First-principles data

Zr₆RuTe₂ in P6̄2m | r2SCAN | optical dielectric constant (real part, 633 nm): 2.3 | imaginary part of the dielectric function at 633 nm: 23
SrMg₃ in R3̄m | r2SCAN | bulk elastic modulus: 29 GPa